We ran PBEsol on ZrS2 (space group P21/c, #14) (+1.5% [001] uniaxial strain, lateral dimensions fixed) and found that its hole effective mass mh* harmonically averaged over directions is 0.419 mₑ, its E(ε) − E(0) is 1.232 meV atom⁻¹ and its uniaxial stress (+ tensile, − compressive) is 1.498 GPa.
We ran r²SCAN on Li4TiCO6 (space group C2, #5) and found that its hole effective mass mh* harmonically averaged over directions is 2.032 mₑ.